orthorhombic Mo12NiSi3 (space group #47) / r²SCAN / L* (CIELAB colour) 82 / a* (CIELAB colour) 0.00 / b* value 1 / CIELAB chroma 1
orthorhombic rubidium metatitanate (space group #64) / r²SCAN / bulk modulus 35 GPa
Ti4GaSnC2 (space group P-6m2) / r²SCAN / average volume per atom 14.2 Å³ per atom
monoclinic C8H8CuN4NaO2Se4 (space group #14) / r2SCAN+rVV10 / effective hole mass parallel to b 1.5 m₀ / m* of holes at 5° from the a-axis 1.6 m₀ / hole mass 5° off the ab-plane normal 2.2 m₀
CaPuV2O8 (space group I-4m2) / r²SCAN / n-type DOS effective mass 6.6 m₀ / effective conduction band density of states (300 K) 4.3e+20 cm⁻³ / gap to the next-higher conduction band in the same spin channel 0.03 eV / separation between the spin-up and spin-down conduction band minima 0.92 eV / effective mass of a hole (m*_h) 12 m₀ / hole DOS mass m_dh 11 m₀
CrFe2Pt (space group P4/mmm) / r²SCAN / interband ε_2 at 3 eV 20 / interband ε_2 at 5 eV 6.7
TiTeSe (space group C2/m) / r2SCAN+rVV10 / real part of the dielectric constant at a wavelength of 633 nm 2.4 / imaginary part of the dielectric function at 633 nm 7.9
rhombohedral Sc2Mg2Ag3 (space group #166) / r²SCAN / ΔE_f -0.16 eV/atom
hexagonal CaAl2Si2 (space group #194) / r²SCAN / magnitude of the Al quadrupole coupling constant 0.720 MHz / highest nuclear quadrupole resonance frequency of aluminum 0.216 MHz / EFG V_zz (Si) 0.60 ×10²¹ V/m² / Si quadrupolar asymmetry parameter η_Q 0.00
orthorhombic Ru3IrGa4 (space group #47) / r²SCAN / Ru-4d N(E_F) per eV per Ru atom 1.43 / Ir-5d N(E_F) per eV per Ir atom 0.52 / Ga-4s N(E_F) per eV per Ga atom 0.016 / Ga-4p N(E_F) per eV per Ga atom 0.11
trigonal Sr2CdZnO2Se2 (space group #156) / r2SCAN + SOC / SOC-induced valence-band spin splitting 0.00 meV / spin-orbit-induced spin splitting in the conduction band 0.00 meV / conduction-band spin-splitting coefficient α 0.15 eV Å
tetragonal Zr4WZn3 (space group #123) / r²SCAN / L* (CIELAB colour) 77 / a* (CIELAB colour) 1 / b* value 0.00 / CIELAB chroma 1
rhombohedral Li4PaHf3S8 (space group #166) / r²SCAN / shortest Li–S bond length 2.54 Å / shortest Hf–S bond length 2.59 Å / shortest Pa–S bond length 2.71 Å
tetragonal PdPt2Zn (space group #123) / r²SCAN / average Bader charge of Pd -0.02 e / average Bader charge of Pt -0.37 e / average Bader charge of Zn 0.75 e
Ti5Si3N (space group P63/mcm) / r²SCAN / ħω_p 2.57 eV / square root of the mean-square Fermi velocity 2.82 ×10⁵ m/s / product of resistivity and mean free path 22.2 ×10⁻¹⁶ Ω m² / smallest principal plasma frequency 2.28 eV / ω_p,max 3.07 eV / ρλ product along the best axis 15.9 ×10⁻¹⁶ Ω m²
La3MgIn2 (space group P-3m1) / r²SCAN / modulus of elasticity in shear 22.1 GPa / modulus of elasticity in tension 57.0 GPa / negative ratio of transverse to axial strain 0.29 / volumetric mass density 5.96 g/cm^3 / B 45.3 GPa / universal anisotropic index 2.8